1. TiPSe (space group Immm): hybrid DFT (HSE06) calculated band gap 0.0 eV
2. HgZn2Te3 (space group I-4m2): hybrid DFT (HSE06) calculated band gap 1.3 eV
3. Na2ThF6 (space group P321), (10-10) surface, 20.7 Å film: DFT (r2SCAN) calculated band gap 7.3 eV
4. silver lanthanum molybdate (space group I-4): HSE12s calculated band gap 4.2 eV